Calculated properties

Within HSE06 on r2SCAN geometries (VASP), the Cu interstitial at the (6,2) double Shockley stacking fault on the (0001) plane in silicon carbide (SiC) (space group P6_3mc) (4H stacking, Zhdanov indices ordered towards the Si face, total charge +1 e) (remark: not checked against measurements; the roomier sites of the hexagonal layers at the fault's edges weren't tried; uncertain by about 0.01 eV from the potential step across the fault) is found to have a segregation energy (on the lowest site near the fault's middle, negative if bound, from the side of the polar fault on which the guest's energy is lower) of 0.006 eV.
Li on Cd's site at the I2 stacking fault on (0001) in CdSe (space group P63mc) (charge -1) was studied in PBEsol on rescaled r2SCAN geometries (VASP) (remark: not checked against measurements; uncertain by about 0.01 eV from the potential step across the fault), where its segregation energy (on the site nearest the fault plane, negative if bound, from the side of the polar fault on which the guest's energy is lower) equals 0.022 eV and its segregation energy (on the lowest site near the fault, negative if bound, from the side of the polar fault on which the guest's energy is lower) equals 0.005 eV.